r2SCAN predicts that MgGa2Se2Te2 in P1 has a harmonic mean of the directional hole effective masses of 0.632 mₑ, a G_VRH of 18.61 GPa, a VRH Young's modulus of 47.09 GPa, a Poisson's ratio (Voigt–Reuss–Hill average) of 0.265, a polycrystalline P-wave velocity of 3.516 km s⁻¹ and a vt (polycrystal) of 1.988 km s⁻¹.
AM05 predicts that monoclinic cesium magnesium thallium telluride (CsMgTlTe₂) in C2/m has a harmonic mean of the directional hole effective masses of 2.163 mₑ.
r2SCAN gives cubic CaHfIrGa intermetallic in F4̄3m a harmonic mean of the directional hole effective masses of 0.511 mₑ, a G_VRH of 57.16 GPa, a VRH Young's modulus of 150.1 GPa, an elastic stiffness c11 of 189.9 GPa, an elastic stiffness c12 of 105.7 GPa and an elastic stiffness c44 of 70.15 GPa.
r2SCAN gives Te3SeO8 in C2 (remark: doubtful) a harmonic mean of the directional hole effective masses of 2.387 mₑ.
PBEsol predicts that monoclinic ordered PbHf₂.₅Zr₀.₅O₇ in Pm has a harmonic mean of the directional hole effective masses of 2.149 mₑ and a mixing enthalpy with respect to P21/m PbZr₃O₇ and P21/m PbHf₃O₇ of -0.473 meV per atom.
r2SCAN gives cubic ordered Mg₂Si₀.₂₅Sn₀.₇₅ in Pm3̄m a harmonic mean of the directional hole effective masses of 0.194 mₑ.
r2SCAN predicts that monoclinic Cu₃AgSb₄S₈ in Pm has a harmonic mean of the directional hole effective masses of 1.724 mₑ and a mixing enthalpy with respect to Pnma CuSbS₂ and Pnma AgSbS₂ of 4.032 meV per atom.
PBEsol gives cubic palladium thallium chloride (PdTl₂Cl₆) in Fm3̄m a harmonic mean of the directional hole effective masses of 1.840 mₑ, a G_VRH of 9.46 GPa, a VRH Young's modulus of 24.75 GPa, an elastic stiffness c11 of 30.55 GPa, an elastic stiffness c12 of 16.89 GPa and an elastic stiffness c44 of 11.77 GPa.